Simulation summary

Compound	Space group	Method	Remark	Result
ordered Mg₀.₅Cd₀.₂₅Zn₀.₂₅S	P4/mmm, No. 123	r2SCAN+rVV10	-	energy of formation -1.23 eV per atom
B₆Ce	Pm-3m, No. 221	DFT-r2SCAN	doubtful	density of states within about 0.2 eV of the Fermi level 0.718 states/eV per atom; spin polarisation near the Fermi level 77.03 %